Nb1 S4 W1 (space group P-6m2) | PBE | D(E) averaged from about 0.2 eV below to about 0.2 eV above EF: 0.421 states/eV per atom
S1 Te1 Ti1, freestanding sheet, isotropic in-plane strain of +1% | PBE (remark: doubtful) | D(E) averaged from about 0.2 eV below to about 0.2 eV above EF: 0.397 states/eV per atom